First-principles data

Task: estimate the DFT-HSE06 result for BaW7O9 in P4/mmm (on the lattice of BaNb7O9).
Answer: density of states within about 0.4 eV of the Fermi level 0.464 states/eV per atom

Q: What does SCAN give for OPbSc3 in #221?
A: The energy of formation is -1.57 eV per atom.